Computed values

At the HSE06 level, RbK5F6 (C2/m) shows a calculated electronic band gap of 8.13 eV.
According to r²SCAN, Sc4SnC2Sb (P-6m2, No. 187) has a K_0 of 103 GPa.
According to r2SCAN+rVV10, CsLiBa2I6 (R3, No. 146) has a nearest-neighbour Li–I distance of 3.03 angstrom, a nearest-neighbour Ba–I distance of 3.38 angstrom and a nearest-neighbour Cs–I distance of 3.67 angstrom.
At the r²SCAN level, Hf2TiPd4As4 (Pm) shows a nearest-neighbour Pd–As distance of 2.47 angstrom, a nearest-neighbour Ti–As distance of 2.53 angstrom and a nearest-neighbour Hf–As distance of 2.73 angstrom.
According to r²SCAN, CrTi6S12 (C2/m, No. 12) has a Fermi-level DOS projected onto Cr 3d orbitals (per eV per Cr atom) of 0.58, a Fermi-level DOS projected onto Ti 3d orbitals (per eV per Ti atom) of 0.80 and a Fermi-level DOS projected onto S 3p orbitals (per eV per S atom) of 0.087.
According to r²SCAN, Ca5MnP4 (Cm, No. 8) has an n-type DOS effective mass of 2.6 m₀, an electron effective density of states (Nc) at 300 K of 1e+20 cm^-3, a separation between the lowest conduction band and the next one of the same spin of 0.11 eV, a hole eff. mass of 1.4 m₀, a hole DOS mass m_dh of 2.7 m₀ and an effective density of states in the valence band at 300 K of 1.1e+20 cm^-3.
According to r²SCAN, Hf3TaGa2 (Fmm2, No. 42) has a formation energy per atom of -0.44 eV per atom.
According to r2SCAN+U+rVV10, K2CdFeCl6 (P-1, No. 2) has a hole effective mass along [011] of 4.2 m₀ and a hole effective mass at 2° from [101] of 4.6 m₀.
According to r²SCAN, Y4AgGa3 (P4/mmm, No. 123) has an unscreened plasma energy of the conduction electrons of 3.15 eV, a lowest of the three principal unscreened plasma energies of 3.01 eV, a lowest volume plasmon energy E_p of 13.05 eV, a plasmonic figure of merit −ε′/ε″ at 633 nm of 0.17, a solar absorptivity of the opaque material of 43 % and a luminous transmittance of a 10 nm thick film of 23 %.
According to r²SCAN, BaPd8As4 (I4/m, No. 87) has a mean Bader basin volume V_Bader of Ba of 28.6 Å3, a mean Bader basin volume V_Bader of Pd of 17.5 Å3 and a mean Bader basin volume V_Bader of As of 18.5 Å3.
According to HSE06, SrCo2(PO4)2 (P-1, No. 2) has a calculated min. direct gap of 4.50 eV.
At the r²SCAN level, TiCuAl (P-62m, No. 189) shows an ε′(633 nm) of -0.06 and an ε_2 at 633 nm of 23.